Simulation summary

Calculations on ordered CdPbS₀.₅Te₁.₅ (space group #156) (lattice parameters set to Cd₂Hg₂STe₃ values) with HSE06 yield a computed minimum vertical band gap of 1.589 eV.